Q: What does HSE06 hybrid DFT give for Cu on Al's site in α-Al2O3 (R-3c) (net spin 1 μB at charge -1 and 0 μB at charge -2) (remark: such values missed their lab check)?
A: The spectral width of the emission at T = 0 K (e⁻ capture, initial q = -1) is 0.62 eV and the emission linewidth at 0 K for hole capture by the -2 charge state is 0.61 eV.

Q: What does DD-r2SCAN give for Tc_Al in AlN (net spin 5 μB at charge -1 and 4 μB at charge -2) (remark: such values missed their lab check)?
A: The emission linewidth at 0 K for hole capture by the -2 charge state is 0.48 eV.

Q: What does r2SCAN meta-GGA give for the (Al_Si–Pt_Si) defect complex in Si (net spin 0 μB at charge +1 and 1 μB at charge 0) (remark: such values missed their lab check)?
A: The spectral width of the emission at T = 0 K (e⁻ capture, initial q = +1) is 0.05 eV and the emission linewidth at 0 K for hole capture by the 0 charge state is 0.08 eV.

Q: What does HISS give for the (P_Si–O_i) defect complex in beta-Si3N4 (net spin 1 μB at charge -2 and 0 μB at charge -3, in a metastable form at charge -2) (remark: it has rearranged away from the named sites; one charge is never the lowest (negative U); such values missed their lab check)?
A: The spectral width of the emission at T = 0 K (e⁻ capture, initial q = -2) is 0.76 eV and the emission linewidth at 0 K for hole capture by the -3 charge state is 0.63 eV.

Q: What does DD-r2SCAN give for P on Si's site next to a vacancy of C in 4H-SiC (P63mc) (on the quasi-cubic site of C and the quasi-cubic site of Si, net spin 1 μB at charge +2 and 0 μB at charge +1, in a metastable form at charge +1) (remark: such values missed their lab check)?
A: The spectral width of the emission at T = 0 K (e⁻ capture, initial q = +2) is 0.38 eV and the emission linewidth at 0 K for hole capture by the +1 charge state is 0.40 eV.

Q: What does HSE06 hybrid DFT give for the (S_O–H_i) defect complex in monoclinic HfO2 (on the O site with 3 Hf neighbours at a mean 2.08 Å, net spin 1 μB at charge 0 and 0 μB at charge -1) (remark: one charge is never the lowest (negative U); the host also self-traps holes; such values missed their lab check)?
A: The emission linewidth at 0 K for hole capture by the -1 charge state is 0.49 eV.

Q: What does DD-r2SCAN give for the (Mg_Ga–Va_Ga) defect complex in β-Ga2O3 (C2/m, no. 12) (on the Ga site with 4 O neighbours at a mean 1.84 Å and the Ga site with 6 O neighbours at a mean 2.00 Å, net spin 2 μB at charge -2 and 1 μB at charge -3, in a metastable form at charge -3) (remark: the pair isn't bound at some charges; the host also self-traps holes; its two charges lie on unlike sites; such values missed their lab check)?
A: The emission linewidth at 0 K for hole capture by the -3 charge state is 0.59 eV.

Task: estimate the HISS result for the (Va_Ge–O_i) defect complex in zinc-blende SiGe (an ordered alloy, net spin 0 μB at charge 0 and 1 μB at charge -1, in a metastable form at charge -1) (remark: such values missed their lab check).
Answer: spectral width of the emission at T = 0 K (e⁻ capture, initial q = 0) 0.12 eV and emission linewidth at 0 K for hole capture by the -1 charge state 0.10 eV

Task: estimate the HSE06 hybrid DFT result for Au_Hf in HfZrO4 (Pc, no. 7) (net spin 1 μB at charge -2 and 0 μB at charge -3) (remark: it has rearranged away from the named sites; one vibration describes it poorly; the host also self-traps holes; such values missed their lab check).
Answer: emission linewidth at 0 K for hole capture by the -3 charge state 0.39 eV

Q: What does HISS give for interstitial N in monoclinic ZrO2 (P21/c) (net spin 0 μB at charge +3 and 1 μB at charge +2) (remark: such values missed their lab check)?
A: The spectral width of the emission at T = 0 K (e⁻ capture, initial q = +3) is 0.68 eV.

Q: What does HISS give for F_As in GaAs (net spin 0 μB at charge +2 and 1 μB at charge +1) (remark: one charge is never the lowest (negative U); such values missed their lab check)?
A: The spectral width of the emission at T = 0 K (e⁻ capture, initial q = +2) is 0.10 eV and the emission linewidth at 0 K for hole capture by the +1 charge state is 0.22 eV.

Q: What does DD-r2SCAN give for Ir_Ti in antiferrodistortive SrTiO3 (net spin 1 μB at charge 0 and 0 μB at charge -1) (remark: depends on the cell's size; may include a distortion of the host itself; such values missed their lab check)?
A: The spectral width of the emission at T = 0 K (e⁻ capture, initial q = 0) is 0.52 eV.